crystal	space group	case	theory	remark	isotropic ¹⁸¹Ta hyperfine coupling a [MHz]
ordered Hf0.5Zr0.5O2	Pc	vacancy–Ta complex (VO–TaHf), polar orthorhombic phase, Hf and Zr in alternate (001) planes, charge -2, spin 1/2, on the O site with 1 Hf and 2 Zr at a mean 2.11 Å, about C1 symmetry, nucleus: Ta with 5 O at 2.04 to 2.38 Å and 1 Zr at 2.83 Å, part of the defect and with the most spin	HSE	transition-metal guests' couplings missed their lab check; much of the isotropic part may be the PAW potential's error; the PAW potential made test molecules' isotropic parts too large; the orbital term is left out, and may be large; the isotropic part lacks core polarization; in a test radical the isotropic part was over 25% off the all-electron value	-96.7